At the r²SCAN+U level, LiCoBO3 in P-1, triclinic shows an EFG Vzz (Li) of 0.11 ×10²¹ V/m², an EFG asymmetry (Li) of 0.44, a Li quadrupolar coupling magnitude of 0.107 MHz, a Li NQR frequency ν_NQR (highest line) of 0.055 MHz, an EFG Vzz (Co) of -4.98 ×10²¹ V/m² and an EFG asymmetry (Co) of 0.13.

According to r²SCAN, intermetallic SrAg2Sn2 in I4/mmm, tetragonal has an EFG Vzz (Sr) of 3.06 ×10²¹ V/m², an EFG asymmetry (Sr) of 0.00, a Sr quadrupolar coupling magnitude of 22.6 MHz, a Sr NQR frequency ν_NQR (highest line) of 3.76 MHz, an EFG Vzz (Ag) of -3.61 ×10²¹ V/m² and an EFG asymmetry (Ag) of 0.00.